r²SCAN+rVV10 run on La4Ni6Au2SiGe7 (I-42m) finished: volume per atom = 18 Å³/atom